Computed values

formula & symmetry & method & result \\
\hline
YPtZn₁₁ & C2/m & r²SCAN & elastic constant C44 76.4 GPa; elastic constant C55 53.4 GPa; elastic constant C66 40.1 GPa; elastic constant C15 -2.1 GPa; elastic constant C25 2.5 GPa; elastic constant C35 6.3 GPa \\
Tl₂TiO₃ & Pnma & r²SCAN & elastic constant C11 50.4 GPa; elastic constant C12 15.0 GPa; elastic constant C13 9.6 GPa; elastic constant C22 52.2 GPa; elastic constant C23 17.1 GPa; elastic constant C33 46.6 GPa \\